Simulation summary

| formula | case | functional | remark | gas-phase electronic contribution to the activation free energy at 25 °C [kJ mol⁻¹] | ΔΔG‡_solv (continuum model, 25 °C) [kJ mol⁻¹] | zero-point component ΔE_ZPE of the Gibbs activation energy at 25 °C [kJ mol⁻¹] | ΔH_therm contribution to ΔG‡(25 °C) [kJ mol⁻¹] | entropic contribution (−TΔS‡) to the Gibbs free energy of activation at 25 °C [kJ mol⁻¹] |
|---|---|---|---|---|---|---|---|---|
| combined attack of HF and H3O⁺ on a Si(OSiH3)3-OSiH3 cluster representing SiO2 with Si–O bond rupture in aqueous medium | microsolvated by 3 additional H2O, c(preassociated etchant) = 1 mol/L, associative path | ωB97M-V/SMD//B3LYP-D4 | this method missed its lab check | -1.9 | -5.8 | 14.2 | -3.9 | 71.4 |